DFT results

Task: estimate the HSE06 on r2SCAN geometries result for an O atom (bonded to 4 In; 3.51 Å from the defect) at an O vacancy (charge +2; the missing O was bonded to 1 In and 2 Ga; nearest metals Ga at 1.7 Å, Ga at 2.2 Å, In at 2.3 Å, Zn at 3.1 Å and In at 3.3 Å) in amorphous indium gallium zinc oxide with an atomic ratio of In:Ga:Zn = 2:1:1 (remark: such values missed their lab check; a learned potential made the glass; includes a lasting rearrangement of the glass).
Answer: quadrupole coupling C_Q of ¹⁷O 2.69 MHz